{"formula": "regular Si-Si bond with added H and OH near the interface of SiO2 on Si0.5Ge0.5(001) strained to Si", "case": "1.6 Å deep in Si0.5Ge0.5, measured from interface 1", "xc": "DFT-HSE06", "remark": "one site in one model; shallow levels aren't counted; a lower structure may be missing; its depth differs with its charge", "equilibrium defect charge state across the full band gap of Si0.5Ge0.5 [e]": 0.00}